First-principles data

1. initially bare monoclinic WO3(001), after adsorbing 1.8 HCl per nm², reaction HCl(g) → HCl(surface, split or whole), 1.08 nm² cell: r²SCAN+rVV10 (remark: not checked against measurements) mean differential reaction energy over the range from zero to this coverage -0.92 eV, average reaction energy from 0.9 per nm² to this coverage -1.13 eV
2. surface obtained by adding 1.5 S atoms per nm² to bare Cu(111), recoil ejection of S from the surface, individual trajectory of sulfur recoiling perpendicularly outward from the very top of the slab, initial kinetic energy 5.005 eV, 3 S–Cu bonds to the surface, 0 K, 0.66 nm² cell: r²SCAN molecular dynamics local moment μ_S (within atomic spheres, t = 9.82 fs) 0.00 μ_B, local moment μ_S (within atomic spheres, t = 22.25 fs) 0.00 μ_B, local moment μ_S (within atomic spheres, t = 39.49 fs) 0.70 μ_B, local moment μ_S (within atomic spheres, t = 63.18 fs) 0.91 μ_B, local moment μ_S (within atomic spheres, t = 92.91 fs) 0.98 μ_B
3. titanium trialuminide (Al3Ti) [I4/mmm], random substitution of aluminum by titanium, D022 (TiAl3-type), site fraction 12.0 per 100, equal to 16% of Al sites, ferromagnetic initial guess, no lattice vibrations, isotropic average, both spin channels conducting in parallel: r²SCAN + Kubo-Greenwood on PBEsol geometries (remark: spin mixing could raise it; from only two cells; this functional tends to overestimate metals' moments; relaxed without spin) residual (zero-temperature) resistivity 196 μΩ·cm, specific residual resistivity of the defects ρ0/c 16 μΩ cm per % of sites
4. copper dialuminide (CuAl2) [I4/mcm], (101) face, C16 phase, relaxed (1×1) slab 18.7 Å thick, cut across a 1.20 Å interlayer gap, both surfaces Al-terminated, top surface Al atom: DFT-r2SCAN outward displacement from the ideal bulk position -0.14 Å, magnitude of the lateral shift from the unrelaxed bulk position 0.55 Å, partial charge from Bader analysis 1.00 e, nearest Al–Cu separation 2.436 Å
5. gaseous GeOBr, name: bromooxogermanium: G0W0@ωB97X-D3(BJ)//ωB97X-D3(BJ) (remark: not checked against measurements) electron binding energy of occupied level 7, numbered downward from the highest with degenerate levels taken together 12.4 eV, electron binding energy of occupied level 8, numbered downward from the highest with degenerate levels taken together 13.6 eV, electron binding energy of occupied level 9, numbered downward from the highest with degenerate levels taken together 16.2 eV, electron binding energy of occupied level 10, numbered downward from the highest with degenerate levels taken together 16.9 eV, electron binding energy of occupied level 11, numbered downward from the highest with degenerate levels taken together 24.7 eV, electron binding energy of occupied level 12, numbered downward from the highest with degenerate levels taken together 28.0 eV
6. layered hexagonal phase of ZnS with a magnesium cation fraction of 33.3%, constrained to stay flat, 0 GPa, Zn32Mg16S48 quasirandom supercell, single configuration: DFT-PBEsol (remark: the same calculation in HSE06 missed its lab check) theoretical band gap (counting any defect levels) 1.5 eV
7. cadmium(II) telluride (CdTe), point defect Zn_i: r²SCAN+rVV10 with HSE06 band edges (remark: a lower state may be missing) E_ZPL (hole capture, initial charge 0) 1.16 eV, lattice relaxation energy for hole capture by the 0 charge state 0.39 eV, full width at half maximum of the emission band at room temperature for hole capture at charge 0 0.34 eV
8. bare Mo(110), band of the Mo-C stretch of CH3 bonded to In and Mo (one mode per cell) at the reacting site after the step InMe3 → InMe2* + Me*, 1.1 nm² cell: DFT-PBEsol (remark: the product may have lower forms) average interatomic distance in the bonds that stretch 2.213 Å
9. amorphous Ga-Zn oxide (Ga:Zn = 2:1), O atom (bonded to 3 Ga and 1 Zn; 2.76 Å from the defect) at an O vacancy holding one H (charge +1; as H on metal; the missing O was bonded to 2 Ga and 2 Zn; nearest metals Ga at 1.7 Å, Ga at 2.2 Å, Zn at 2.5 Å, Zn at 2.5 Å and Zn at 2.9 Å): DFT-r2SCAN (remark: such values missed their lab check; a learned potential made the glass) ¹⁷O quadrupolar coupling constant C_Q -2.82 MHz, asymmetry ηQ of the quadrupole coupling tensor 0.44
10. bare (100) surface of ZrN, ordered monolayer of the amine C4H11N (R-NH2 → RNH2*, R = butyl), 2-molecule cell, 3.82 molecules/nm²: optB88-vdW on rev-vdW-DF2 geometries (remark: not checked against measurements; noisy by about 0.05 eV) φ (uncoated substrate) 2.70 eV
11. MgZn7Se8 [F-43m], point defect Ru_Zn, chemically ordered alloy, 4b site, 4 Se neighbors, mean bond length 2.47 Å: DFT-HSE06 (remark: less sure for a partly filled d or f shell; the host's gap may be too narrow) (+/2+) defect level above the top of the valence band 0.40 eV, (+/2+) defect level below the bottom of the conduction band 2.09 eV, (0/+) defect level above the top of the valence band 0.81 eV, (0/+) defect level below the bottom of the conduction band 1.69 eV, (-/0) defect level above the top of the valence band 1.88 eV, (-/0) defect level below the bottom of the conduction band 0.62 eV
12. zirconium boride (ZrB2) [P6/mmm], interstitial rhodium diffusion: DFT-r2SCAN (remark: not checked against measurements) Em in the (001) plane 2.95 eV, Em (3D) 3.21 eV, ΔE (true interstitial − most stable form, on a host atom's site) 2.47 eV, migration barrier for purely interstitial diffusion, without occupying a host lattice site 0.48 eV